First-principles data

HSE06 hybrid DFT gives near-interface Zn_Si in an a-SiO2/a-InGaZnO4 stack (1.1 Å from interface 1 in a-SiO2, coordinated by 4 O) (remark: one site in one model; includes a wider rearrangement of the stack; involves a charge at which the stack's own anions bond to each other; not converged with the cell's size; this method missed its lab check) an effective correlation energy U_eff at charge state +1 of 0.57 eV, an effective correlation energy U_eff at charge state 0 of 0.72 eV and an effective correlation energy U_eff at charge state -1 of -0.12 eV.